(110)-oriented RbAuO surface (space group I4/mmm, no. 139), slab thickness = 7.0 Å by PBEsol => electron affinity 1.78 eV